First-principles data

KNiCoTe2 (I-4m2), double counting: fixed, kelvin: 600
functional: PBEsol+DMFT at 600 K with a fixed double counting
magnetic-ion contribution to the states at the poorer edge of the DMFT gap (0 if there is no gap or a wide band sets it): 0.0 %

Cs5Co2O6(O2) (C2/m)
functional: r2SCAN+U
atomic volume: 22 Å^3/atom

Na2Pt3Tl2 (P6/mmm)
functional: DFT (r2SCAN)
net spin moment: 0.0 μB/atom

lanthanum nickel oxide (La₂NiO₄) (I4/mmm)
functional: r2SCAN linear response, Monte Carlo
Néel temperature from linear-response theory: 258 K
lab value: La2NiO4 (phase not stated): Néel temperature 325 K

intermetallic NiOs₂Ir₂ (I4/mmm)
functional: DFT (r2SCAN)
heat of formation: 0.1 eV atom⁻¹

NaSr2YSe4 (Cmmm)
functional: hybrid DFT (HSE06)
calculated energy gap: 2.9 eV

cesium lanthanum iridium oxide (CsLaIrO₆) (P312)
functional: DFT (r2SCAN)
density ρ: 4.96 g/cm³
cohesive energy per atom: 4.75 eV atom⁻¹

aluminum tin telluride (Al₂SnTe₄) (P4/n)
functional: r2SCAN+rVV10
density ρ: 5.10 g/cm³
cohesive energy per atom: 3.42 eV atom⁻¹